First-principles data

When hexagonal ScMoSi (P-62m) is calculated with DFT-r2SCAN (remark: the magnetic order is undecided), the magnetic moment is 0.24 μB/atom.